First-principles data

Zr₃S₅Te (P3m1), under 1.5 GPa by r²SCAN+D3(BJ) (remark: without LO-TO splitting) => highest phonon wavenumber at q = 0 (without LO–TO splitting) 350 cm⁻¹
V₂MoZn intermetallic (P4/nmm) by PBEsol+SOC => electronic density of states near the Fermi level (within about 0.2 eV) 0.918 states/eV per atom, largest local magnetic moment (spin contribution) 0.803 Bohr magnetons, largest orbital moment magnitude on any atom 0.020 Bohr magnetons
BeZn2CdSeTe3 (Pm), at 4 GPa by r²SCAN => lowest zone-centre optic mode frequency (negative when imaginary) 31.66 cm⁻¹, direction-averaged optical dielectric constant 7.263, static refractive index n(0) averaged over directions 2.695
InGa₂Te₂Se (Cm), +3% (001) biaxial strain by r²SCAN+rVV10 => V/N 32 A^3/atom
CdZn3S3Te (Cm) by HSE06 => calculated bandgap energy 1.2 eV
tin germanide (Sn₃Ge₅) (Cm), +1% (001) biaxial strain by r²SCAN => V/N 28 A^3/atom
barium osmium ruthenium oxide (BaOsRuO₆) (P312) by TASK => net magnetization 0.0 μB per atom
cobalt iodide (CoI₃) (R-3), under 3 GPa by rVV10 => lowest zone-centre optic mode frequency (negative when imaginary) 66.20 cm⁻¹
SrIrZn₂ intermetallic (R3m), -4.5% (0001) biaxial strain by SCAN => electronic density of states near the Fermi level (within about 0.2 eV) 0.432 states/eV per atom, ⟨vF⟩ 3.990 10⁵ m/s
magnesium neodymium cobalt phosphide (MgNdCo₂P₂) (P-3m1) by PBEsol => electronic density of states near the Fermi level (within about 0.2 eV) 1.075 states/eV per atom, near-EF spin polarization 46.32 %, largest local magnetic moment (spin contribution) 3.148 Bohr magnetons
MgSnSi2Sb4 (I-4) by PBEsol => formation energy per atom 0.2 eV atom⁻¹
rhodium zinc antimonide (Rh₃Zn₂Sb) (P-3m1) by r²SCAN => V/N 15 A^3/atom